DFT results

Formula & System & Method & Remark & Result \\
\hline
Ge(100)-(2×1), with one SH and one H on each dimer, and every SH on the same side of the row & band of the torsion of SH bonded to Ge (one mode per cell) at the reacting site after the step S-H* + Hf(NMe2)4 → S-Hf(NMe2)3* + HNMe2, 1.3 nm² cell & rev-vdW-DF2 & the product may have lower forms & vibrational frequency in the harmonic approximation 361 cm⁻¹ \\
one Sb adatom at the triangular-microfaceted B step of the Ir(111) surface & - & transition-state theory on RPBE with r2SCAN+rVV10's prefactor & the same calculation in r2SCAN+rVV10 missed its lab check on barriers & Γ$_{hop}$ per path for step descent at 25 °C 650 s⁻¹; Γ$_{hop}$ per path for step descent at 100 °C 53000 s⁻¹; Γ$_{hop}$ per path for step descent at 250 °C 8.1e+06 s⁻¹; Γ$_{hop}$ per path for step descent at 400 °C 1.3e+08 s⁻¹ \\